crystal	space group	functional	remark	mixing energy relative to NaKCl2 and NaKH2 in the P4/mmm structure [meV per atom]
Na2K2H3Cl	I4/mmm, No. 139	PBEsol	doubtful: the cell and its end members may not have kept one structure	40.26